When an N atom (in C6H18N3V; bonded to 2 C and V; one of 3 alike) of the adsorbed product of the step O-H* + V(NMe2)4 → O-V(NMe2)3* + HNMe2 on α-cristobalite SiO₂(101) with 4.9 Q³ silanols/nm² (coverage 0.61 per nm²) is calculated with r²SCAN ΔSCF on r²SCAN+rVV10 geometries (remark: not checked against measurements; the product may have lower forms), the N 1s binding energy shift relative to N bonded to 3 H in gas-phase NH₃ is -1.99 eV, the N 1s CLS in the initial-state approximation, relative to N bonded to 3 H in an isolated NH₃ molecule is 1.06 eV and the final-state effect on the N 1s core-electron binding energy shift from N bonded to 3 H in gaseous NH₃ is -3.05 eV. We ran PBEsol ΔSCF on r²SCAN+rVV10 geometries on an N atom (bonded to 2 C and Hf; one of 3 alike) of intact adsorbed Hf(NMe2)4 on AlN(10-10), with one F on each top Al and one H on each top N (coverage 1.08 per nm²) (remark: not checked against measurements) and found that its N 1s core-electron binding energy shift (ΔCEBE) relative to N coordinated by 2 C and one Hf in the free TDMAH molecule is 0.61 eV. We ran PBEsol ΔSCF on r²SCAN+rVV10 geometries on an N atom (bonded to 2 C and Ta, and to Si of the surface; one of 2 alike) of intact adsorbed Ta(NtBu)(NEt2)3 on clean β-Si₃N₄(0001) slab (coverage 0.67 per nm²) (remark: not checked against measurements; the surface is metastable, as it has a lower form) and found that its shift in N 1s binding energy relative to N bonded to 2 C and Ta in gaseous TBTDET is 1.97 eV. We ran r²SCAN ΔSCF on r²SCAN+rVV10 geometries on an N atom (bonded to 2 C and Zr, and to Ru of the surface; one of 2 alike) of intact adsorbed ZrCp(NMe2)3 on Ru(0001) (clean surface) (coverage 0.99 per nm²) (remark: not checked against measurements; partly dissociated, with a bond stretched by over 18%) and found that its core-level N 1s binding-energy shift (relative to N bonded to 2 C and Zr in gaseous ZrCp(NMe2)3, a mean over 3 such atoms, after adding the adsorbate-free surface's work function) is 0.87 eV, its initial-state part of the N 1s shift (relative to N bonded to 2 C and Zr in gaseous ZrCp(NMe2)3, a mean over 3 such atoms, after adding the adsorbate-free surface's work function) is 3.01 eV and its final-state (screening) part of the N 1s shift (relative to N bonded to 2 C and Zr in gaseous ZrCp(NMe2)3, a mean over 3 such atoms, after adding the adsorbate-free surface's work function) is -2.14 eV.